PET-OMat-S+D3(BJ) (machine-learned potential) gives InAlCdTe₄ (space group #82) a compression modulus of 31 GPa.
MACE-MPA-0 (machine-learned potential) predicts that a neutral Sn vacancy (site 3 of 3) in Sn₃ZrHf₂N₈ (space group #1) (28-atom supercell, elemental reference states) has an E_f of 5.4 eV.
BLYP predicts that a Br atom occupying an O lattice site (site 1 of 4) in NbTaLu₂O₈ (space group #3) (1 in every 16 substituted) (remark: doubtful: it includes the strain energy of another functional's geometry) has an energy of substitution of 5.8 eV.
r2SCAN meta-GGA gives a sheet of GaSe (space group P-6m2) (2 layers) an E_vac − E_CBM of 3.8 eV. As measured, GaSe (phase not stated) has an electron affinity of 3.35 eV.
r2SCAN meta-GGA gives the (001) surface of rutile CrO2 (space group P42/mnm) (5.8 Å film) a calculated bandgap energy of 1.0 eV.
revPBE predicts that B substituting for C in ScNbCS (space group R3m) (25% B) has a density of states within about 0.4 eV of the Fermi energy of 0.397 states/eV per atom.
DFT (PBE) predicts that a neutral O vacancy (site 3 of 4) in ZnMnO₂ (space group #1) (supercell size: 32 atoms) has a total spin moment m_s of the cell of 0.000 μB and a maximum atom-resolved spin moment of 3.789 μB.
HSE06 hybrid DFT gives delafossite CuLaO₂ (101̄0) (space group #166) (slab thickness = 6.7 Å) a calculated direct band gap of 1.313 eV.